First-principles data

| Crystal | Symmetry | Functional | Result |
|---|---|---|---|
| CuHf4S8 | F-43m | r2SCAN meta-GGA | nearest neighbours (Cu–S) 2.29 Å; nearest neighbours (Hf–S) 2.53 Å |
| C₂H₆CdO₆ (cadmium formate dihydrate) | P2₁/c | r²SCAN+rVV10 | nearest neighbours (H–O) 0.98 Å; nearest neighbours (H–C) 1.10 Å; nearest neighbours (C–O) 1.26 Å; nearest neighbours (Cd–O) 2.26 Å |
| Ba₈IrAu₂Zn | P2/m | r2SCAN meta-GGA | nearest neighbours (Ba–Ir) 3.05 Å; nearest neighbours (Ba–Au) 3.27 Å; nearest neighbours (Ba–Zn) 3.34 Å |
| SnF₂ (tin(II) fluoride) | C2/m | r²SCAN+rVV10 | nearest neighbours (Sn–F) 2.09 Å |
| La4AsN2Te2 | C2/m | r²SCAN+rVV10 | nearest neighbours (La–N) 2.22 Å; nearest neighbours (La–As) 3.02 Å; nearest neighbours (La–Te) 3.44 Å |
| Mg₆Pd₂Bi | Immm | r2SCAN meta-GGA | nearest neighbours (Mg–Pd) 2.59 Å; nearest neighbours (Pd–Bi) 2.98 Å; nearest neighbours (Mg–Bi) 3.06 Å |
| VAu₃Al | P1̄ | r2SCAN meta-GGA | nearest neighbours (V–V) 2.61 Å; nearest neighbours (Au–Al) 2.67 Å |
| Mg2Ag3Sn | P2/m | r2SCAN meta-GGA | nearest neighbours (Mg–Ag) 2.83 Å; nearest neighbours (Ag–Sn) 2.90 Å |
| Ni₆PdPt₂ | P4₂/mnm | r2SCAN meta-GGA | nearest neighbours (Ni–Ni) 2.44 Å; nearest neighbours (Ni–Pt) 2.52 Å; nearest neighbours (Ni–Pd) 2.59 Å |
| Tl₂ScNb₆Cl₁₈ | R3̄ | r2SCAN meta-GGA | nearest neighbours (Nb–Cl) 2.46 Å; nearest neighbours (Sc–Cl) 2.52 Å; nearest neighbours (Tl–Cl) 3.39 Å |
| LaSc₂Ag | P4mm | r2SCAN meta-GGA | nearest neighbours (Sc–Ag) 2.88 Å; nearest neighbours (Sc–Sc) 3.22 Å; nearest neighbours (La–Ag) 3.37 Å |
| SnIrTe | P2₁ | r2SCAN meta-GGA | nearest neighbours (Ir–Te) 2.60 Å; nearest neighbours (Sn–Ir) 2.61 Å |
| Li₂NbBr₆ | R3̄ | r²SCAN+rVV10 | nearest neighbours (Nb–Br) 2.59 Å; nearest neighbours (Li–Br) 2.70 Å |
| PdAlTe₂ | R3m | r²SCAN+rVV10 | nearest neighbours (Pd–Al) 2.58 Å; nearest neighbours (Pd–Te) 2.67 Å |
| Nd₂(C₃H₂O₆)₃·6H₂O | R32 | r²SCAN+rVV10 | nearest neighbours (H–O) 0.97 Å; nearest neighbours (C–O) 1.25 Å; nearest neighbours (Nd–O) 2.42 Å |
| Na₃O(OH) | Ima2 | r2SCAN meta-GGA | nearest neighbours (O–H) 0.97 Å; nearest neighbours (Na–O) 2.27 Å |
| CeDy2TmN4 | P2/m | r2SCAN meta-GGA | nearest neighbours (Tm–N) 2.43 Å; nearest neighbours (Dy–N) 2.44 Å; nearest neighbours (Ce–N) 2.45 Å |
| KNdSiSe₄ | P2₁ | r²SCAN+rVV10 | nearest neighbours (Si–Se) 2.24 Å; nearest neighbours (Nd–Se) 2.98 Å; nearest neighbours (K–Se) 3.32 Å |
| Ba₃Cu₂Sb₄ | C2/m | r²SCAN+rVV10 | nearest neighbours (Cu–Sb) 2.64 Å; nearest neighbours (Ba–Sb) 3.39 Å; nearest neighbours (Ba–Cu) 3.46 Å |
| C₆H₈N₃O₉PPb | P1̄ | r²SCAN+rVV10 | nearest neighbours (O–H) 1.01 Å; nearest neighbours (N–H) 1.05 Å; nearest neighbours (C–H) 1.08 Å; nearest neighbours (O–N) 1.23 Å; nearest neighbours (C–N) 1.34 Å; nearest neighbours (P–O) 1.50 Å |
| ordered Ta₀.₅Nb₁.₅Ga | Cmmm | r2SCAN meta-GGA | nearest neighbours (Nb–Ga) 2.75 Å; nearest neighbours (Ta–Nb) 2.80 Å |
| Gd₅Sn₃O | I4/mcm | r2SCAN meta-GGA | nearest neighbours (Gd–O) 2.27 Å; nearest neighbours (Sn–Sn) 3.07 Å; nearest neighbours (Gd–Sn) 3.18 Å |
| MoP | P-6m2 | r2SCAN meta-GGA | nearest neighbours (Mo–P) 2.45 Å |
| Sc2O3 | Pna21 | r2SCAN meta-GGA | nearest neighbours (Sc–O) 1.96 Å |